crystal	space group	case	functional	remark	result
V$_{4}$MnRu	#123	-	MS0	-	average DOS within approximately ±0.2 eV of the Fermi level 0.590 states/eV per atom
CsRb2TcO4	I-4	-	PET-OMat-S (machine-learned potential)	without LO-TO splitting	top zone-centre optical mode 777 cm-1
Zr$_{5}$Te$_{4}$	#87	(001)-plane biaxial strain: -1.6%	r2SCAN meta-GGA	-	average DOS within approximately ±0.2 eV of the Fermi level 0.550 states/eV per atom; strain-induced change in total energy 5.642 meV/atom; average in-plane normal stress (+ tensile, − compressive) -2.297 GPa
La$_{3}$ZnO	#221	-	WC	-	volume per atom 24.4 Å³ per atom